r2SCAN meta-GGA predicts that an O atom (bonded to 1 In and 3 Zn; 2.90 Å from the defect) at an O vacancy holding one H (charge -1; as H on metal; the missing O was bonded to 4 Zn; nearest metals Zn at 1.8 Å, Zn at 1.9 Å, Zn at 2.1 Å, Zn at 2.7 Å and Zn at 3.1 Å) in non-crystalline In-Zn oxide of metal composition In:Zn = 1:5 (remark: not checked against measurements; a learned potential made the glass; it may ionize in a larger cell; metals trap two of the electrons, and in HSE06 such forms are almost never as stable as charge +1; without the cell's charged background, about 0.2 eV higher per unit of positive charge; with the core hole its sign may differ) has a ΔEB(O 1s, initial state) with respect to the pristine-film O average of 0.04 eV and a ΔEB(O 1s, initial state) with respect to the same site in the defect-free cell of -0.12 eV. r²SCAN+rVV10 gives the reaction Ge-H* + HfCl4 → Ge-Cl* + HfHCl3 (ligand's swap with surface hydrogen) on Ge(100)-(2×1), with one H on each dimer atom (1.28 nm² cell) (remark: not checked against measurements) a binding energy before reaction (negative if bound) of -0.56 eV, a reaction energy from separated reactants to separated products of 1.34 eV, an energy of the adsorbed products relative to the separated reactants, before desorption of 0.54 eV and an energy required to desorb the gaseous product of 0.80 eV. r²SCAN+rVV10 predicts that the reaction PhNMe2 → C8H10N* + H* (by C-H scission; PhNMe2 = N,N-dimethylaniline) on bare Cu(111) (0.88 nm² cell) has a dTS(C–H) of the bond cleaved in the reaction of 1.90 Å, a TS imaginary frequency (lower bound) of 449 1/cm and a ZPE(TS) − ZPE(separated reactants) of -0.18 eV. r²SCAN on r²SCAN+rVV10 geometries gives a C atom (in C4H11NSi; bonded to 3 H and C; one of 2 alike) of the adsorbed product of the step O-SiH2(NEt2)* + H → O-SiH(NEt2)* + H2 (earlier: SiH2(NEt2)2 binds at O-H and loses NEt2 as HNEt2) on α-cristobalite SiO2(101) with 4.9 single silanols per nm² (coverage 0.61 per nm²) (remark: the product may have lower forms) a Bader charge on C in the ground state of 0.00 e, an atoms-in-molecules (AIM) charge on C with the core vacancy present and its charge counted of -1.09 e, a core-hole-induced increase in the adsorbate's Bader electron count (overestimates CT) of 0.06 and a max–min spread in initial-state C 1s chemical shifts among like atoms of 0.24 eV. RPBE//r²SCAN+rVV10 predicts that the reaction Co* + 2 Cl* + 2 CH3OH(g) → Co vacancy + Co(OCH3)2(g) + 2 HCl(g) at a top Co atom (originally bonded to 5 Cl) on (10-14) facet of CoCl₂ (surface area of 1.49 nm² per cell) (remark: r2SCAN+rVV10 missed its lab check on which materials etch) has an overall reaction energy, normalised to the number of atoms removed of 2.27 eV. r²SCAN with semicore states predicts that an O atom (bonded to 1 In, 1 Ga and 1 Zn at 1.80 to 2.07 Å) in glassy InGaZnO₄ (undefected host, quenched structure no. 8) (remark: such values missed their lab check; a learned potential made the glass) has a ¹⁷O NMR quadrupolar coupling parameter C_Q of 5.45 MHz. LDA on r²SCAN geometries gives the (0001) I2 intrinsic stacking fault in Y [P6₃/mmc] (remark: not checked against measurements) a fault energy per unit area of 27.1 mJ/m². harmonic transition-state theory on r²SCAN+rVV10//rev-vdW-DF2 predicts that the reaction MoCp(CO)* → Mo(Cp)* + CO* on Mo(321) (remark: the same calculation in rev-vdW-DF2 missed its lab check on barriers; the barrier may be far too high, as the path may not begin at the reactant's lowest pose) has a log10 k_fwd (s⁻¹) at 200 °C of 5.4, a log10 k_fwd (s⁻¹) at 300 °C of 6.6, a log10 k_fwd (s⁻¹) at 400 °C of 7.5 and a log10(k_rev/s⁻¹) at 300 °C, per site at unit coverages of 10.1.